Simulation summary

e + HfCl4(PH3) → PH3 + HfCl4+ + 2e (dissociative ionization, gas phase) was studied in ωB97M-V//ωB97X-D3(BJ) (remark: not checked against measurements), where its thermochemical threshold energy at 0 K equals 11.79 eV.
the dissociative ionization channel e⁻ + Co(O2CH) → O2CH⁺ + Co + 2e⁻ (gas phase, rearranged cation) was studied in PBE0-D3(BJ)//ωB97X-D3(BJ) (remark: not checked against measurements), where its thermochemical threshold energy at 0 K equals 11.39 eV.
the gas-phase ion-pair formation e⁻ + CHBr2 → CBr2⁺ + H⁻ + e⁻ was studied in B2GP-PLYP-D3(BJ)//ωB97X-D3(BJ) (remark: not checked against measurements), where its thermochemical threshold energy at 0 K equals 11.88 eV.
Within r2SCAN-D4//ωB97X-D3(BJ), the gas-phase dissociative electron attachment e⁻ + HfCp2Me2 → HfCp2Me⁻ + CH3 (remark: not checked against measurements) is found to have a thermochemical threshold energy at 0 K of 2.52 eV.
the gas-phase dissociative ionization e⁻ + C4H2 → C2H⁺ + C2H + 2 e⁻ (parent molecule: butadiyne) was studied in PBE0-D3(BJ)//ωB97X-D3(BJ), where its thermochemical threshold energy at 0 K equals 18.61 eV.
the gas-phase dissociative electron attachment e⁻ + BH2(iPr) → BH(iPr)⁻ + H was studied in CCSD(T)//ωB97X-D3(BJ) (remark: not checked against measurements; a ground state's spin is unsure), where its thermochemical threshold energy at 0 K equals 4.19 eV.
Within r2SCAN-D4//ωB97X-D3(BJ), the gas-phase dissociative ionization e⁻ + TeH(tBu) → Te(tBu)⁺ + H + 2 e⁻ (remark: not checked against measurements) is found to have a thermochemical threshold energy at 0 K of 10.56 eV.
the gas-phase dissociative electron attachment e⁻ + SiH(NsBu2) → SiH⁻ + NsBu2 was studied in B2GP-PLYP-D3(BJ)//ωB97X-D3(BJ) (remark: not checked against measurements), where its thermochemical threshold energy at 0 K equals 2.84 eV.